DFT results

With HSE06 on r²SCAN+rVV10 geometries, we obtain for non-polar orthorhombic (Pbcn) HfO2 with Al on 6.25% of the cation sites and compensating vacancies on 1.56% of the O sites (clamped to the polar phase's (001) plane at 0% biaxial strain, in its own lowest orientation, one quasi-random Hf30Al2O63 cell) (remark: not checked against measurements) a calculated band gap (counting any defect levels) of 5.5 eV.
Calculations on an isolated neutral Tl–Bi atom pair (lowest state found, referenced to the free atoms) with scalar-relativistic MP2 (remark: not checked against measurements; lacks spin-orbit coupling, which matters here) yield an interaction energy (1.2 Å apart) of 181.9 eV, an interaction energy (1.3 Å apart) of 117.4 eV, an interaction energy (1.4 Å apart) of 76.05 eV, an interaction energy (1.5 Å apart) of 49.30 eV, an interaction energy (1.6 Å apart) of 31.86 eV and an interaction energy (1.8 Å apart) of 12.87 eV.
With ωB97M-V//ωB97X-D3(BJ), we obtain for gaseous SnH3(NH2) (name: amidotrihydridotin) a change in the cation's energy on relaxing from the neutral's geometry of -0.77 eV.
Calculations on a surface Ru atom (bonded to 6 Al and 4 Ru, and to C and Pt of the adsorbate; 0.2 Å above the adsorbate-free surface's top heavy atom) beside reacted Pt(MeCp)Me3 (split into C8H12Pt (on Al and Ru), CH3 (on Al and Ru) and H (on Ru)) on bare RuAl(110) surface (1.00 nm⁻² coverage) with PBEsol ΔSCF on r²SCAN+rVV10 geometries (remark: its lab check passed, but had no case like this; its calibration, in a metal, may not carry over; other products may be lower) yield a core-level Ru 3d5/2 binding energy (from the Fermi level, calibrated to one measured line) of 279.00 eV.
With LAK on r²SCAN geometries, we obtain for a Ga atom (bonded to 4 O at 1.84 to 1.88 Å) in amorphous In-Ga-Zn-O (In:Ga:Zn = 2:2:1) (quenched, defect-free, sample ID 2) (remark: such values missed their lab check; a learned potential made the glass) a quadrupole coupling C_Q of ⁷¹Ga of 9.0 MHz.
Calculations on a C atom (in C2H5Zn; bonded to 3 H and C) of reacted ZnEt2 (split into C2H5Zn (on Ir) and C2H5 (on Ir)) on Ir(111) (clean surface) (0.98 nm⁻² coverage) with PBEsol ΔSCF on r²SCAN+rVV10 geometries (remark: its lab check passed, but had no case like this; other products may be lower) yield a core-level C 1s binding energy (from the Fermi level, calibrated to one measured line) of 283.73 eV.
With PBEsol, we obtain for rutile TiO2 codoped with 1 Sr_Ti and 2 F_O per 16 f.u. (lowest-energy config. found, stress = 0, SG P1, ideal rutile axes, a ≤ b) (remark: not checked against measurements; the rutile cell can't hold a distortion that may lower it; the cell is polar, so this may be a frozen ferroelectric's response; undoped rutile TiO2 comes out much too soft; includes local shifts around the defects) an ionic polarization from formal charges of 11.1 μC/cm².
With transition-state theory on r²SCAN+rVV10, we obtain for the reaction [C6H5N]H* + Mo(NtBu)2(NMe2)2 → [C6H5N]Mo(NtBu)2(NMe2)* + HNMe2 (Mo(NtBu)2(NMe2)2 = bis(tert-butylimido)bis(dimethylamido)molybdenum) at a full inhibitor layer of aniline (bound by aniline + OH* → C6H6N* + H2O; 4.5 per nm²), less one molecule per cell, on amorphous Al2O3 with 7.2 OH per 100 Å² of surface (surface cell area 1.11 nm², p = 10 Pa) (remark: not checked against measurements; crowded by its periodic images; one patch of a glass that a learned potential made; the slab has a lower form; with estimated vibrations) a Arrhenius activation energy of the reaction from the adsorbed state (250 °C) of 2.65 eV, a log10 of the prefactor of the reaction from the adsorbed state in s⁻¹ (250 °C) of 10.2 and a log10 of the rate constant of the reaction from the adsorbed state in s⁻¹ (250 °C) of -15.3.
Calculations on the Mo(110)/wz-AlN(0001)/Mo(110) heterostructure under short-circuit conditions (8 cation planes thick, bcc Mo strained to fit the film, abrupt single-domain model, polarized from bottom to top, with one N moved from the film's outermost layer into the electrode at the bottom interface, one per 42 Å², neutral cell) with r²SCAN+rVV10 (remark: not checked against measurements) yield a number of electrons that the defect gives the bottom electrode's own atoms (Bader) of -0.56, a number of electrons that the defect gives the top electrode's own atoms (Bader) of -0.12, a Bader charge of the moved N of -1.35 e and a depth of the moved N past the electrode's first metal plane of 1.06 Å.
With B2GP-PLYP-D3(BJ)//ωB97X-D3(BJ), we obtain for the gas-phase dissociative ionization e⁻ + PH2(OEt) → PH2 + OEt⁺ (rearranged) + 2 e⁻ (remark: not checked against measurements) a thermochemical threshold energy at 0 K of 9.63 eV.
With r2SCAN, we obtain for Cl on O's site in amorphous In-Zn oxide (In:Zn = 1:3) (at an O site originally bonded to Zn at 1.95 Å, Zn at 1.98 Å, Zn at 2.01 Å, In at 2.22 Å) (remark: a learned potential made the glass; not checked against measurements; one site in one model; in a larger cell the conduction band may take its electrons) a transition level below conduction band (+1/-1) of -1.70 eV.
With PBEsol, we obtain for a 4-atom Al cluster on the bare, p(2×2)-reconstructed Si(100) surface with buckled dimers (lowest-lying isomer found, unreacted with the support) (remark: the same calculation in r2SCAN+rVV10 missed its lab check; the flat form isn't level) a binding energy per atom against isolated adatoms (positive if bound) of 0.30 eV, an energy to detach one atom as an isolated adatom of -0.17 eV, an energy per atom relative to the bulk metal of 0.15 eV, a binding energy per atom against free atoms (positive if bound) of 3.66 eV and an energy to split into adsorbed clusters of 2 and 2 atoms of -0.41 eV.
With DD-r²SCAN, we obtain for a complex of N on the O site and an In monovacancy in bixbyite indium oxide (lowest-energy configuration for each charge state) (remark: not checked against measurements) a relaxation volume (charge 0) of 2.6 Å³.
With harmonic transition-state theory on rev-vdW-DF2, we obtain for Al(CH3)2* + TiI4* -> Al(CH3)2I* + TiI3* on Al-terminated Al3Ti (110) (remark: this method missed its lab check on barriers; the saddle is only one stage's, and another may be higher; DFT didn't follow the whole path; further bonds break past the saddle) a log10 of the forward rate constant in s⁻¹ (200 °C, per site at unit coverages) of 9.7, a log10 of the forward rate constant in s⁻¹ (300 °C, per site at unit coverages) of 10.1 and a log10 of the forward rate constant in s⁻¹ (400 °C, per site at unit coverages) of 10.3.
With r²SCAN on r²SCAN+rVV10 geometries, we obtain for a C atom (bonded to 3 H and C) of intact adsorbed EtOH on bare TiN(100) surface (0.86 nm⁻² coverage) (remark: the hole is probably overscreened in this small cell) a Bader charge of C (with the core hole, counting its charge) of -1.17 e and an adsorbate's gain of Bader electrons with the core hole (which overstates the charge transfer) of 0.59.
With optB88-vdW//rev-vdW-DF2, we obtain for SiCl2N(C(CH3)(NCH3))(CH3)* → Me-amd* + SiCl2* on Si-terminated IrSi(011) (b < a < c) (Me-amd: N,N'-dimethylacetamidinate) (remark: not checked against measurements) a reaction energy (each species adsorbed separately) of -0.16 eV.